Calculated properties

Mn₅CoIn₆ (space group Immm)
functional: DFT (PBEsol)
calculated band gap: 0.00 eV